DFT results

Compound  Symmetry  System  Theory  Remark  Result
a single Fe adatom on bare α-quartz SiO2(0001), closed by siloxane bridges  -  -  transition-state theory on r²SCAN+rVV10  this method missed its lab check on barriers; a lower route may have been missed; the prefactor is assumed, and may be tenfold off; only a scale, as the barrier is under 3 kT  adatom hop rate per path along the second-easiest diffusion direction at 400 °C 1.2e+12 s⁻¹
SiHI₂ on Si-terminated C54 TiSi₂(111) with preadsorbed CH₃CH(CH₃)O (4.4 nm⁻²)  -  1.36 nm² cell  optB88-vdW//rev-vdW-DF2  the same calculation in rev-vdW-DF2 missed its lab check on clean surfaces; the surface itself rearranges; the layer rearranges into a higher form than its reference, and a lower one may exist; the layer has a lower arrangement that the search missed; the search may have missed a lower arrangement of the layer  formation energy relative to HI(g), SiH₄(g) and H₂(g) -0.77 eV; shift in adsorption energy vs. the clean surface (positive if weaker) 1.72 eV
monoclinic gallium sesquioxide  -  pair made of In incorporated on the Ga sublattice and Fe incorporated on the Ga sublattice, charge +1, spin 2, on the Ga site with 6 O at a mean 2.00 Å and the Ga site with 6 O at a mean 2.00 Å, about C1 symmetry, nucleus: O with 2 Ga at 1.84 Å and 1 Fe at 1.97 Å, 1.97 Å from the atom with the most spin  r²SCAN on HSE06 geometries  the ground state is unsure  ¹⁷O quadrupolar coupling constant CQ 5.64 MHz; net spin within the atom's Voronoi cell 0.160 electrons
tungsten monocarbide (WC)  #187  free-standing 1.28 nm thick (0001) film, 9 atomic layers, both faces W-terminated, with 6.8 F atoms/nm² adsorbed in an ordered layer on the top face, 300 K, current along [1-100]  PBEsol + non-self-consistent spin-orbit coupling on rescaled r²SCAN geometries  not checked against measurements  ballistic conductance per unit width for a Fermi level shift of -0.2 eV 6.04 G₀/nm; ballistic conductance per unit width for a Fermi level shift of -0.1 eV 6.27 G₀/nm; ballistic conductance per unit width for a Fermi level shift of +0.1 eV 6.46 G₀/nm; ballistic conductance per unit width for a Fermi level shift of +0.2 eV 6.50 G₀/nm
N on Si's site with added H near the SiO₂/Si(001) interface, model 2  -  0.8 Å into the amorphous SiO2 from interface 1  TASK  one site in one model; one charge is only metastable; includes a wider rearrangement of the stack; its depth differs with its charge; the same calculation in HSE06 missed its lab check  energy of the 0/-1 charge transition level above the valence-band maximum of silicon 3.84 eV; energy of the 0/-2 charge transition level above the valence-band maximum of silicon 2.38 eV
amorphous HfO2 with 6.7 F per nm²  -  surface O atom (bonded to Hf, and to W of the adsorbate; 2.6 Å below the adsorbate-free surface's top heavy atom) beside intact adsorbed WF6, coverage 0.84 per nm²  r²SCAN on r²SCAN+rVV10 geometries  one small patch, and a learned potential made the glass; the surface is metastable, as it has a lower form; a bond of the surface opens  ground-state q_Bader(O) -1.08 e; Bader charge on core-ionised O, counting the hole's positive charge -0.69 e
free-standing (100) slab of polar orthorhombic (Pca21) ZrO₂ with 6 cation layers  -  polar axis c, with 3 H2O taken up on each face per 26 Å² cell  r²SCAN+rVV10  not checked against measurements; the bare film is only metastable; some molecules are loosely bound and turn easily; sensitive to the arrangement of H  change in ionization potential relative to the bare film (from the bulk VBM, averaged over both surfaces) -1.23 eV
hydroxylated α-Al₂O₃(0001) (15.3 bridging OH/nm²)  -  N atom (in a molecule with no bond to the surface; bonded to 2 C and Si; accepting an H bond from O; one of 2 alike) of intact adsorbed SiMe2(NMe2)2, coverage 0.73 per nm²  r²SCAN+rVV10  -  bond distance R(N–C) 1.46 Å; bond distance R(N–Si) 1.75 Å; H···A distance as acceptor A in O–H···A 2.02 Å; vertical distance above the highest heavy atom of the adsorbate-free surface 2.8 Å
the reaction Co(CO)4* → Co(CO)3* + CO* on Co/Si-terminated CoSi(100) precovered with 20.5 Co per nm²  -  1.17 nm² cell  r²SCAN+rVV10//rev-vdW-DF2  the same calculation in rev-vdW-DF2 missed its lab check on clean surfaces' barriers; the energy of spin polarization is rev-vdW-DF2's; the slab's lower magnetic state isn't used; the top lies below the separated reactants or products  transition-state energy referenced to the vapor-phase reactant -5.42 eV
a-In–Ga–Zn–O with cation ratio In:Ga:Zn = 1:2:1  -  Ga atom (bonded to 4 O at 1.82 to 1.87 Å) (the higher in coupling of 2 such), defect-free, quenched sample 7  r²SCAN with semicore states  such values missed their lab check; a learned potential made the glass  ⁷¹Ga quadrupolar coupling constant C_Q 11.2 MHz
polar Pca2₁ phase of HfO₂ with 6.25 cat.% Sr and 6.25 cat.% W  -  stress-free, one quasi-random Hf28Sr2W2O64 cell, lowest unconstrained path found for polarization reversal in 32 formula units  HSE06 on r²SCAN+rVV10 geometries  the saddle is unconfirmed  computed band gap Eg (at the transition state) 4.1 eV
chromium impurity at the CSL Σ3 (112)[11̄0] symmetric tilt boundary in face-centred cubic rhodium  -  substituting on the most compressed Rh site, one solute atom per 0.71 nm²  r2SCAN meta-GGA  this method missed its lab check  segregation energy relative to a substitutional site in bulk Rh (negative = favorable segregation) 0.06 eV
single palladium adatom at an A-type step, with its square microfacet, on Zn(0001)  -  -  r²SCAN+rVV10  this method missed its lab check on metal adatoms; the adatom is metastable, as it's lower once it enters or rearranges the surface  adsorption energy at the base of the step, with respect to an isolated atom (negative means binding) -4.595 eV
gallium zinc oxide (amorphous, 5 Ga per 1 Zn)  -  O atom (bonded to 3 Ga; 2.82 Å from the defect) at an O vacancy holding one H (charge +1; as H on metal; the missing O was bonded to 3 Ga; nearest metals Ga at 1.7 Å, Ga at 1.8 Å, Ga at 2.6 Å, Ga at 3.3 Å and Ga at 3.4 Å)  LAK on r²SCAN geometries  such values missed their lab check; a learned potential made the glass; includes a lasting rearrangement of the glass  ¹⁷O quadrupole coupling constant (C_Q) 6.04 MHz
free-standing (001) slab of polar orthorhombic (Pca21) ZrO₂ with 6 cation layers  -  polar axis c, 1×2 cell, with 2 × (OH⁻ added on the positive face and H⁺ added on the negative face), doped with 1 La for Zr and 1 F for O per 53 Å² cell, dopants in the middle layers  LDA on r²SCAN+rVV10 geometries  not checked against measurements; includes a rearrangement of a face  La incorporation energy from hexagonal La₂O₃ and HF with monoclinic ZrO₂ and H₂O formed -1.280 eV per La
amorphous In2O3  -  O atom (bonded to 3 In; 3.58 Å from the defect) at an O vacancy (charge 0; the missing O was bonded to 4 In; nearest metals In at 1.8 Å, In at 1.9 Å, In at 2.2 Å, In at 2.9 Å and In at 3.5 Å)  r2SCAN meta-GGA  not checked against measurements; a learned potential made the glass; it may ionize in a larger cell; with the core hole its sign may differ  initial-state O 1s core-level binding energy shift relative to the O average in the defect-free film -0.08 eV; ΔEB(O 1s, initial state) with respect to the same site in the defect-free cell 0.02 eV